Computed values

Formula & Symmetry & Case & Theory & E_strain [meV/atom] & Mean biaxial stress (tension positive) [GPa] \\
\hline
Cu6GaBi & P-6m2 & -0.5% (0001) biaxial strain & PET-OMat-S (machine-learned potential) & 0.224 & -0.490 \\